B3LYP-D4/C-PCM run on TS3 (Si–N bond cleavage, Si nitride model cluster SiH(OH)2-NHSiH3, aqueous OH⁻ etchant), 3 further explicit waters, etchant at 1 mol/L, associative path; at this point: Si-N breaks finished: length of the Si–N bond to the leaving group = 2.389 Å, magnitude of the imaginary frequency ν‡ = 112 cm⁻¹
B3LYP-D4/C-PCM run on first intermediate in the aqueous cleavage of the Si-N bond of Si(NH2)(OH)2-NHSiH3 (a cluster model of silicon nitride) by water, 3 further explicit waters, in pure water, associative path; at this point: adduct finished: length of the Si–N bond to the leaving group = 1.737 Å
ωB97X-D3(BJ) run on the gas-phase reaction Si(CH3)3(N(CH3)2) + Si(OCH3)(OSiH3)3 → Si(CH3)3(OSi(OSiH3)3) + N(CH3)3, second reactant: a molecular model of a methoxy group; surface modeled: silica finished: Si–N interatomic distance for the bond that reacts in the first reactant = 1.74 Å, Si–N Mayer bond order in the first reactant (reacting bond) = 1.07, Hirshfeld charge q_Si in reactant 1 = 0.41 e, d(C–O) of the reacting bond in the second reactant = 1.42 Å, C–O Mayer bond order in the second reactant (reacting bond) = 0.87, Hirshfeld charge on C in the second reactant = -0.02 e
B3LYP-D4/C-PCM run on first transition state in the aqueous cleavage of the Si-N bond of Si(NH2)3-NHSiH3 (a cluster model of silicon nitride) by HF with H3O⁺, 3 further explicit waters, etchant at 1 mol/L, its parts already together, associative path; at this point: Si-F forms finished: length of the Si–N bond to the leaving group = 1.683 Å, magnitude of the imaginary frequency ν‡ = 114 cm⁻¹, length of the forming Si–F bond = 2.442 Å, angle between the forming bond and the leaving-group bond = 76 °